1. HgAl2Te4 (I-4): HSEsol, of the electrons alone, at long wavelengths birefringence 0.047, refractive index 2.831
2. BeZn₈As₆ (P-1): DFT-r2SCAN ρ_calc 5.54 g/cc, energy relative to the most stable decomposition products 27 meV/atom, cohesive energy per atom 2.38 eV per atom
3. ordered TlIn₀.₅Ga₀.₅Te₂ (C2/c): r2SCAN+rVV10 cell volume per atom 34.5 Å3/atom
4. BaPbNbVO₆ (F-43m): DFT-r2SCAN cell volume per atom 13.0 Å3/atom